- TlBiHfTiO6 (R3m): r²SCAN net magnetic moment μ 0.0 Bohr magnetons per atom
- tetragonal C3 Li1 N15 Na8 (P4/mmm): r²SCAN net magnetic moment μ 0.0 Bohr magnetons per atom
- Cs2NiInO4 (Cmc21): r2SCAN+U net magnetic moment μ 0.0 Bohr magnetons per atom
- TiSi2O3N2 (Cmcm): r²SCAN net magnetic moment μ 0.0 Bohr magnetons per atom
- Hf3CN (R3m): r²SCAN net magnetic moment μ 0.0 Bohr magnetons per atom
- CsB2C12 (P6/m): r²SCAN net magnetic moment μ 0.0 Bohr magnetons per atom
- monoclinic Ni1 O6 Sm2 Ti1 (P2₁/c): r2SCAN+U (remark: 4f moments left out) net magnetic moment μ 0.0 Bohr magnetons per atom
- LiAg3Te (P4/nmm): r2SCAN+rVV10 net magnetic moment μ 0.0 Bohr magnetons per atom
- Cu2Se (P21/c): r2SCAN+rVV10 net magnetic moment μ 0.0 Bohr magnetons per atom
- tetragonal Ni9 Pt1 (I4/mmm): r²SCAN net magnetic moment μ 0.7 Bohr magnetons per atom
- trigonal Al2 O1 Se2 (P3̄m1): HSE net magnetic moment μ 0.0 Bohr magnetons per atom
- Cd3ZnTe4 (P-43m): r2SCAN+rVV10 net magnetic moment μ 0.0 Bohr magnetons per atom
- tetragonal Ru4 Sn1 Ti1 W1 Zn1 (P4/mmm): HSE net magnetic moment μ 0.0 Bohr magnetons per atom
- trigonal Ba1 Mg1 O12 Sn2 Te2 (P312): r²SCAN net magnetic moment μ 0.0 Bohr magnetons per atom
- trigonal C3 Nb2 Ti1 (P3̄m1): r²SCAN net magnetic moment μ 0.0 Bohr magnetons per atom
- orthorhombic Be1 P2 (Pna2₁): r²SCAN net magnetic moment μ 0.0 Bohr magnetons per atom
- α-Mg3Bi2 (P-3m1): r²SCAN net magnetic moment μ 0.0 Bohr magnetons per atom
- orthorhombic As1 Nd1 Se1 (Imm2): r2SCAN+rVV10 (remark: 4f moments left out) net magnetic moment μ 0.0 Bohr magnetons per atom
- monoclinic KMgPO₄·H₂O (Pc): r²SCAN net magnetic moment μ 0.0 Bohr magnetons per atom
- rhombohedral Ag6 Eu2 In8 Zn3 (R3̄m): r²SCAN net magnetic moment μ 0.0 Bohr magnetons per atom
- triclinic Cu2 O11 Ta4 (P1): r2SCAN+U net magnetic moment μ 0.0 Bohr magnetons per atom
- MnTa2Si4N9 (P3m1): r²SCAN net magnetic moment μ 0.2 Bohr magnetons per atom
- orthorhombic Ge2 Si6 Ti1 V3 (C222): r²SCAN net magnetic moment μ 0.0 Bohr magnetons per atom
- TiSe (P63mc): HSE net magnetic moment μ 0.0 Bohr magnetons per atom
- half-Heusler ScPtSb: GGA-PBEsol net magnetic moment μ 0.0 Bohr magnetons per atom
- hexagonal Ag1 Al4 Zn1 (P6₃/mmc): r²SCAN net magnetic moment μ 0.0 Bohr magnetons per atom
- NiRhO3 (R-3): r²SCAN net magnetic moment μ 0.6 Bohr magnetons per atom
- tetragonal B1 Ga1 P2 (I4̄2d): r²SCAN net magnetic moment μ 0.0 Bohr magnetons per atom
- cubic Ag1 Li2 Sb1 (F4̄3m): r2SCAN+rVV10 net magnetic moment μ 0.0 Bohr magnetons per atom
- rhombohedral H1 P3 Sn4 (R3̄m): r2SCAN+rVV10 net magnetic moment μ 0.0 Bohr magnetons per atom
- LiCa7Y2BiS4F16 (Cmmm): r2SCAN+rVV10 net magnetic moment μ 0.0 Bohr magnetons per atom
- orthorhombic As1 Bi1 (Pnma): HSE06+D3 net magnetic moment μ 0.0 Bohr magnetons per atom